Computed values

[HSE (32% exact exchange)] Al12Ga36N48:Ge at a strain of +1.35%: ΔE_mix (unstrained binary reference) = 4 meV per cation